GGA-PBEsol gives a neutral Te monovacancy (site 1 of 5) in Cd4ZnTe5 (Cm) (30-atom supercell, elemental reference states) an energy of formation of 2.54 eV. r²SCAN gives the (010) In4AlN5 surface (Cm) (film 3.4 angstroms in thickness) a γ_surf of 1.33 J/m^2. GGA-PBEsol predicts that neutral interstitial Zr in BaZrIr (P4/nmm) (24-site supercell) has a N(E) within ~0.4 eV of E_F of 0.870 states/eV per atom. r²SCAN gives the (001) surface of CaMgGe (Pnma) (8.3 Å film) a γ_surf of 0.88 J/m^2. LAK predicts that a neutral Ge monovacancy (site 1 of 6) in Ge6SiC (R3m) (32-site supercell) has a N(E) within ~0.4 eV of E_F of 0.180 states/eV per atom. DFT-LDA gives a (001) slab of TiGa2 (≈12-Å-thick layer) a N(E) within ~0.2 eV of E_F of 0.416 states/eV per atom. BEEF-vdW predicts that LaPt4In (F-43m) has a N(E) within ~0.4 eV of E_F of 0.452 states/eV per atom. GGA-PBEsol predicts that the (001) Y2PbTe4 surface (C2/m) (film 13.6 angstroms in thickness) has an ionization energy of 5.37 eV. PBEsol+DMFT gives V5Se4 (I4/m) a calculated band-gap energy of 0.00 eV. PET-OMat-S (machine-learned potential) gives Ba3SrSi6 (Amm2) an E_form of -0.38 eV atom⁻¹. HSE predicts that BaAgBiSe3 (P21/m) has a calculated band-gap energy of 1.51 eV. EV93 predicts that the (010) surface of AgGaO2 (Pna21) (14.2 Å film) has an ionization energy of 5.33 eV. MEAM (force field) predicts that the (100) MnNi3 surface (I4/mmm) (film 5.3 angstroms in thickness) has a γ_surf of 1.90 J/m^2. HISS gives a neutral O monovacancy (next to 1 Cr and 2 Sc) in Sc2IrCrO8 (Cmmm) (24-site supercell) a net spin magnetization integrated over the cell of 8 μ_B and a maximum spin magnetic moment on a single atom of 1.803 μ_B. optPBE-vdW gives the (100) Ba2InO3F surface (P4/nmm) (film 4.2 angstroms in thickness) an electron affinity χ of 2.89 eV. HSE gives Se substituting for S (next to 4 Mg) in Mg2HgZnS4 (R3m) (6.25% Se doping) a calculated widest band gap in the vicinity of the Fermi level of 2.083 eV and a calculated energy gap between occupied and unoccupied states of 2.083 eV. mBEEF gives the (110) TaCo2In surface (Fm-3m) (film 8.6 angstroms in thickness) a total magnetic moment per atom of 0.51 Bohr magnetons per atom. HSE gives the (10-11) Ag7Cu2 surface (P-3m1) (film 9.7 angstroms in thickness) a N(E) within ~0.2 eV of E_F of 0.241 states/eV per atom. vdW-DF3-opt1 predicts that Si substituting for As (site 2 of 6) in In6GaAs6Sb (Cm) (1 in every 18 substituted) (remark: doubtful) has a substitution energy E_sub of 1.27 eV. HSEsol gives the (100) RbO2F2 surface (C2/m) (film 10.0 angstroms in thickness) a N(E) within ~0.2 eV of E_F of 0.489 states/eV per atom. HISS gives the (0001) MgGa2 surface (P63/mmc) (film 10.2 angstroms in thickness) a calculated band-gap energy of 0.00 eV. r2SCAN+SOC gives the (11-20) Ti2RhC surface (R-3m) (film 4.4 angstroms in thickness) (remark: doubtful: it includes the strain energy of another functional's geometry) a γ_surf of 2.62 J/m^2. rev-vdW-DF2 gives Se4TeO (C2) (remark: doubtful: the cell and its end members may not have kept one structure) a mixing enthalpy with respect to C2 Se2Te and C2 Se2O of 57.72 meV atom⁻¹. GGA-PBEsol predicts that S substituting for O in Ca2BiSbO6 (R-3) (16.7% S doping) (remark: doubtful) has a c of 14.30 Å. r2SCAN+rVV10 gives Hf2NbVN4 (Cm) an E_form of -1.63 eV atom⁻¹. r2SCAN+D3(BJ) gives an ultrathin sheet of Zr2TiSnTe8 (P2/m) (1 layer thick) an E_form of -0.63 eV atom⁻¹. r²SCAN predicts that the (11-20) In2AlNAs2 surface (P3m1) (film 3.9 angstroms in thickness) has an electron affinity χ of 3.67 eV. OFR2 predicts that a neutral Sb monovacancy in In4N2AsSb (Pmm2) (32-site supercell) has a N(E) within ~0.4 eV of E_F of 0.235 states/eV per atom. GGA-PBEsol predicts that GdPd2Ga3 (P6/mmm) has a volume per atom of 17.1 Å³/atom. GGA-PBEsol gives vanadium substituting for Si in Bi4Si3O12 (bismuth orthosilicate) (I-43d) (1 in every 6 substituted) a substitution energy E_sub of 1.88 eV. r²SCAN predicts that the (110) TaNbMoMn surface (P4mm) (film 8.8 angstroms in thickness) (remark: doubtful: the cells may be in different spin or electronic states, so their differences needn't come from the stated change) has an E_vac − E_F of 4.55 eV. HSE12s gives an ultrathin sheet of PbMn2I6 (C2/m) (2 monolayers) a total magnetic moment per atom of 1.11 Bohr magnetons per atom.